Computed values

According to r2SCAN+rVV10//rev-vdW-DF2, the reaction Ru(Me-amd)2(CO)2* → Ru(Me-amd)(CO)2* + Me-amd* on Ru(0001) precovered with 5.0 CH3 per nm² (1.59 nm² cell, Me-amd: N,N'-dimethylacetamidinate) (remark: the same calculation in rev-vdW-DF2 missed its lab check on clean surfaces' barriers; the clean surface was searched harder than the layer; DFT didn't follow the whole path; it binds differently on the clean surface) has a coverage-induced shift of the transition-state energy from its clean-surface value, both relative to the gas phase of 3.06 eV.
At the HSE06 hybrid DFT level, a Fe interstitial (Fe_i) in 1T-hafnium disulphide (remark: a lower state may be missing; less sure for a partly filled d or f shell; this method missed its lab check) shows a (+2/+1) double donor level above the valence band of 1.47 eV, a (+2/+1) double donor level below the conduction band of 0.39 eV, a (+1/0) donor level above the valence band of 1.79 eV and a (+1/0) donor level below the conduction band of 0.07 eV.
According to r2SCAN meta-GGA, O at an interstitial site in amorphous In-Ga oxide (In:Ga = 2:1 at. ratio) (remark: a learned potential made the glass; not checked against measurements; it may sooner change its charge at most sites; a lower hop is often missed) has a standard deviation over sites of the lowest single-hop barrier (charge 0, the O-O bond passes to another pair of O) of 0.27 eV.
At the DD-r2SCAN level, a complex of S on the As site and a H interstitial (S_As–H_i) in gallium(III) arsenide (spin state with total moment 0 μB for defect charge +2 and 1 μB for defect charge +1, metastable form of the defect at charge +2) (remark: one charge is never the lowest (negative U); the pair isn't bound at some charges; such values missed their lab check) shows a photoluminescence linewidth at 0 K for recombination of a conduction-band electron with the defect in charge state +2 of 0.17 eV.
According to PBEsol (partly with r2SCAN force constants) + T-matrix and Boltzmann transport, Hf on the Mg site (HfMg) in magnesia (charge state +1, 1 unpaired electron, free-carrier scattering neglected, defect concentration 1 × 10²⁰ cm⁻³) (remark: the same calculation in r2SCAN missed its lab check on dopants that give free carriers; the defect's scattering is probably a little low; leaves out scattering by the defect's spin or reorientation; the force constants are rough; sensitive to a small gap between the defect's levels) has a phonon thermal conductivity at 300 K with defect-induced force-constant changes but no mass difference of 36.0 W/(m·K).
According to HSE06 hybrid DFT, Zr on La's site next to interstitial O in hexagonal La2O3 (P-3m1) (charge 0, spin 1/2, about Cs symmetry, nucleus: La with 7 O at 2.37 to 2.71 Å, 2.55 Å from the atom with the most spin, mean of 2 alike) (remark: this charge is never the stable one; the isotropic part lacks core polarization) has an eigenvalue of the ¹³⁹La hyperfine interaction tensor with the smallest absolute value of -9.08 MHz, a principal ¹³⁹La hyperfine coupling of second-largest magnitude of -11.8 MHz and an eigenvalue of the ¹³⁹La hyperfine interaction tensor with the largest absolute value of -13.3 MHz.
According to HSE06 hybrid DFT, Li on the Al site (LiAl) in InAl3As4 (P-43m) (atomically ordered alloy) (remark: may be too deep; not converged with the cell's size) has a ZPL (e⁻ capture at q = -1) of 1.55 eV, a lattice relaxation energy for electron capture by the -1 charge state of 0.32 eV, a mean phonon energy ħω for electron capture at q = -1 of 30 meV, a S (Huang–Rhys, lower bound) for e⁻ capture at q = -1 of 10.5, a classical ΔE_b for nonradiative electron capture at charge -1 of 1.18 eV and a peak emission energy E_em for electron capture at charge -1 (if radiative) of 1.23 eV.
According to r2SCAN meta-GGA, a free-standing (111) slab, 0.38 nm thick, of tantalum mononitride (Fm-3m) (3-layer slab, Ta-terminated on both sides) (remark: not checked against measurements) has an energy per atom relative to the bulk crystal at 0 K (excess atoms referenced to Ta metal) of 0.814 eV atom⁻¹ and an excess energy per unit nominal surface area at 0 K with metallic tantalum as the reference for surplus atoms of 2.33 J/m2.
At the r2SCAN+rVV10 level, Fe_Zn at the 180° (21-30) domain wall in wurtzite ZnO (IDB* domain wall, kink-to-kink distance 2½ cells, step carried by the kinks already present, charge state q = +1, planar defect density of 1 per 89 Å² of wall) (remark: not checked against measurements) shows a DW migration barrier, defect-free, same wall area of 0.491 eV.
At the LAK with a full core hole on r2SCAN geometries level, an O atom (neighbours Zn at 1.95 Å (which has 4 O), Zn at 2.00 Å (4 O), Zn at 2.04 Å (4 O), Zn at 2.07 Å (4 O)) in a-In–Ga–Zn–O with cation ratio In:Ga:Zn = 1:1:2 (pristine structure from quench run 6, 1 eV line broadening, absolute energy scale set by the measured peak of ZnO) (remark: such values missed their lab check; a learned potential made the glass) shows a X-ray absorption onset E_onset at the O K edge (0.25 Mb criterion) of 531.75 eV, an intensity-weighted mean energy of the O K-edge absorption (528–548 eV) of 538.12 eV, a 1st peak energy in O K-XANES (of 2 peaks) of 533.6 eV and a photon energy of O K-edge absorption peak 2 of 2 of 540.6 eV.
According to HSE06 hybrid DFT, a complex of Ge on the In site and N on the O site (GeIn–NO) in cubic indium(III) oxide (ground-state configuration in each charge state) (remark: not checked against measurements) has a V_rel (q = 0) of -8.9 Å³, a lower bound over defect orientations of the formation energy change per unit tensile biaxial strain in the (001) plane, defect charge 0 of 94 meV/%, a biaxial strain coefficient of the defect formation energy ((001) plane, tensile positive), highest value over all orientations, charge state 0 of 101 meV/%, a strain sensitivity of the defect formation energy under [110] uniaxial tensile stress, signed minimum over orientations (q = 0) of 14 meV/% and a strain derivative of the defect formation energy for uniaxial stress along [110] (tensile strain positive), charge state 0, maximum over defect orientations of 49 meV/%.
According to RPBE on rescaled r2SCAN geometries, a free-standing 1.21 nm thick (110) film of Rh (Fm-3m) (9 atomic layers, with 9.8 H atoms/nm² adsorbed in an ordered layer on the top face, 300 K, current along [1-10]) (remark: not checked against measurements; functionals differ widely on its moments) has a ballistic conductance divided by width (G_b/W) of 23.8 G₀/nm, a ballistic conductance per unit cross-sectional area of 1.51 ×10¹⁵ S/m², a conductance per unit cross section relative to bulk in the ballistic limit of 0.667, a fraction of bulk conductivity at the same constant scattering time of 0.505 and a ballistic conductance relative to the clean film along the same crystal direction of 0.899.
According to binary-encounter-Bethe (BEB) theory on Hartree-Fock orbitals with an ωB97M-V threshold, gaseous Sb(SiMe3)3 (name: tris(trimethylsilyl)antimony) (remark: this method missed its lab check) has a peak electron-impact TICS of 40.9 Å².
At the optB86b-vdW on r2SCAN geometries level, In migration by the interstitial mechanism in TiAlN2 (I41/amd) (an ordered alloy) (remark: not checked against measurements) shows a migration barrier in all three dimensions of 2.87 eV and a highest saddle-point energy along the In diffusion path relative to bulk In of 15.27 eV.
At the DFT (PBEsol) level, anatase TiO2 with 1 Zn for Ti and 2 F for O in 16 formula units (lowest arrangement found, stress-free, space group P-4m2, the ideal anatase cell's axes a ≤ b, single domain at 0 K and fixed strain) (remark: the same calculation in r2SCAN+rVV10 missed its lab check) shows an effective dielectric constant along the b axis over a ±1 MV/cm field range of 58.1, a ΔP_b from 0 to 1 MV/cm (E ∥ b) of 5.05 μC/cm2 and a b-axis energy storage density (ESD) at 1 MV/cm of 2.51 J/cm³.
According to DFT-LDA, monoclinic HfO2 (P21/c) with compensating vacancies on 3.12% of the O sites and 12.5 cat.% Y successively filling adjacent cation planes perpendicular to the b axis of the polar phase (Hf28Y4O62 supercell, cell shape and volume relaxed to zero stress) (remark: not checked against measurements) has a one third of the trace of the optical dielectric tensor of 4.85.
According to RPBE//rev-vdW-DF2, the reaction Ni(acac)* → Ni* + acac* on Al-terminated Ni2Al3(10-11) (acac: acetylacetonate) (remark: the barrier may be too low, as DFT didn't follow the whole path; the barrier may be far too high, as the path may not begin at the reactant's lowest pose; an earlier saddle may be higher) has a forward barrier E_a,fwd, referenced to the adsorbed reactant of 0.68 eV.
At the r2SCAN meta-GGA level, a complex of N on the O site and a Li interstitial (N_O–Li_i) in monoclinic hafnia (net charge 0, at the O lattice position having 4 Hf atoms 2.14 to 2.25 Å away) (remark: such values missed their lab check) shows an initial-state O 1s core-level binding-energy shift relative to the perfect crystal (single atom 3.5 Å from the defect center, lower value of the 2 inequivalent sites at that distance) of -0.09 eV, an O 1s BE(defective) − BE(pristine), initial state only, single atom, higher-valued of 2 kinds of site at 3.5 Å from the defect centre of 0.00 eV and an initial-state E_B(defective) − E_B(pristine) for O 1s, averaged over 2 atoms 5.3 Å from the defect center of 0.16 eV.
At the ωB97M-V without VV10//ωB97X-D3(BJ) level, gaseous MnCp(CO)(N2) (name: carbonyl(cyclopentadienyl)(dinitrogen)manganese) (remark: a ground state's spin is unsure) shows a total dipole moment of 1.92 D.
According to HSE06-D3(BJ)//r2SCAN+rVV10, the ligand transfer F* + AlCl(CH3)2 → CH3* + AlFCl(CH3), which hands CH3 to a top Al atom (originally bonded to 3 O and 3 F; already with 1 CH3 in place of as many F) on surface-fluorinated α-Al2O3(0001), 15.3 F nm⁻² (cell area 1.37 nm²) (remark: not checked against measurements; a surface atom is also pulled from its site; other bonds change too; the product has a lower form) has a reaction energy at infinite separation of both reactants and products of 1.83 eV and an energy to desorb the gaseous product of 1.43 eV.
At the r2SCAN meta-GGA level, V_O + H near the interface of a-ZrO2 on a-Al2O3 (a-Al2O3 side of interface 1, d = 0.1 Å) (remark: one site in one model; the defect moves or rebonds away from this site; not checked against measurements) shows a H binding energy relative to interstitial H 5.8 Å into a-ZrO2, positive if bound, E_F at the CBM of a-ZrO2 of 0.05 eV.
At the r2SCAN+rVV10 level, SiMe4 adsorbed on bare bixbyite Y2O3(111) (molecular adsorption, coverage 0.52 nm⁻²) shows a deformation energy of the surface of 0.02 eV, a molecular deformation energy on adsorption of 0.03 eV, an adsorbate-slab interaction energy, excluding deformation energies of -0.85 eV and a nonlocal dispersion contribution to the adsorption energy of -0.37 eV.
According to r2SCAN meta-GGA, a Si dangling bond (backed by two Si and one Ge) near the interface of HfO2/SiO2 on Si0.75Ge0.25(001) strained to Si (0.4 Å into the Si0.75Ge0.25 from interface 1, the upper (001) face of Si0.75Ge0.25 against SiO2, total charge 0, reaction: Si-H + H′2 → Si-H′ + HH′) (remark: one path at one site in one model; more than one step, with one saddle converged; the same calculation in HSE06 missed its lab check) has an E_a,fwd of 2.74 eV and a back-reaction barrier, E_b,rev of 2.40 eV.
According to PBEsol on r2SCAN geometries, V on Si's site in RhSi (Pnma) (remark: not checked against measurements) has a heat of solution of vanadium (references: bulk V and bulk Si) of 2.43 eV.